Calculated properties

reactant complex of the gas-phase abstraction MoCp2Cl2 + SiH3 → MoCp2Cl + SiH3Cl, doublet state by PBE0-D3(BJ)//ωB97X-D3(BJ) (remark: not checked against measurements) → enthalpy change from the free reactants at 298 K -13.3 kJ/mol
pre-reaction complex of the gas-phase ligand exchange TaHI4 + AlH3 → TaH2I3 + AlH2I, 2S+1 = 1 by PBE0-D3(BJ)//ωB97X-D3(BJ) (remark: not checked against measurements) → enthalpy change from the free reactants at 298 K -133.0 kJ/mol
reactant complex of the gas-phase protolysis Sc(Me-amd)3 + H2O2 → Sc(Me-amd)2(OOH) + HMe-amd, singlet; HMe-amd: N,N'-dimethylacetamidine, Me-amd: N,N'-dimethylacetamidinate by ωB97M-V//ωB97X-D3(BJ) (remark: not checked against measurements) → enthalpy change from the free reactants at 298 K -60.0 kJ/mol
reactant-complex minimum on the gas-phase potential energy surface for the protolysis SnCl4 + CH3C(O)OH → Sn(CH3C(O)O)Cl3 + HCl, 2S+1 = 1 by ωB97M-V//ωB97X-D3(BJ) (remark: not checked against measurements) → enthalpy change from the free reactants at 298 K -38.7 kJ/mol
the reactant complex of the gas-phase protolysis Co(Me-amd)2 + HCOOH → Co(Me-amd)(HCOO) + HMe-amd, quartet; HMe-amd: N,N'-dimethylacetamidine, Me-amd: N,N'-dimethylacetamidinate by PW6B95-D3(BJ)//ωB97X-D3(BJ) (remark: not checked against measurements) → enthalpy change from the free reactants at 298 K -40.7 kJ/mol
the product complex of the gas-phase abstraction Al(C2H5)3 + O → Al(CH3CH)(C2H5)2 + OH, triplet by PW6B95-D3(BJ)//ωB97X-D3(BJ) (remark: not checked against measurements) → enthalpy change from the free reactants at 298 K -294.7 kJ/mol
product complex for the gas-phase protonolysis reaction Rh(CH3O)2F4 + CH3OH → Rh(CH3O)3F3 + HF, quartet PES by PBE0-D3(BJ)//ωB97X-D3(BJ) (remark: not checked against measurements) → enthalpy change from the free reactants at 298 K -97.4 kJ/mol
reactant complex of the gas-phase ligand exchange Nb((CH3)3CN)(N(CH3)2)3 + BCl3 → Nb((CH3)3CN)(N(CH3)2)2Cl + BCl2N(CH3)2, 2S+1 = 1 by PW6B95-D3(BJ)//ωB97X-D3(BJ) (remark: not checked against measurements) → enthalpy change from the free reactants at 298 K -171.2 kJ/mol
reactant complex of the gas-phase insertion Pt(MeCp)(CH3)3 + GeH2 → Pt(GeH2CH3)(MeCp)(CH3)2, 2S+1 = 1 by PW6B95-D3(BJ)//ωB97X-D3(BJ) (remark: not checked against measurements) → enthalpy change from the free reactants at 298 K -114.7 kJ/mol
reactant complex of the gas-phase abstraction NbH3Cp2 + CH3 → NbH2Cp2 + CH4, doublet state by ωB97M-V//ωB97X-D3(BJ) (remark: not checked against measurements) → enthalpy change from the free reactants at 298 K -5.9 kJ/mol
an intermediate of the gas-phase ligand exchange Zr(N(CH3)2)4 + BH3 → ZrH(N(CH3)2)3 + BH2N(CH3)2, singlet, with both the old and the new bonds by r²SCAN-D4//ωB97X-D3(BJ) (remark: not checked against measurements) → enthalpy change from the free reactants at 298 K -215.2 kJ/mol
reactant complex (RC) of the protolysis RhF5I(g) + HI(g) → RhF4I2(g) + HF(g), doublet state by PBE0-D3(BJ)//ωB97X-D3(BJ) (remark: not checked against measurements; spin-contaminated; a ground state's spin is unsure) → enthalpy change from the free reactants at 298 K -57.7 kJ/mol